Calculated properties

Calculations on HCOOH* → CHOH* + O* on Ru(10-15) precovered with 8.9 O/nm² (1.35 nm² cell) with rev-vdW-DF2 (remark: this method missed its lab check on clean surfaces' barriers; the layer rearranges into a higher form than its reference, and a lower one may exist; the barrier may be too high, as the path starts above the reactants' lowest state; the search may have missed a lower arrangement of the layer) yield a reverse activation barrier from the separately adsorbed products of 0.74 eV.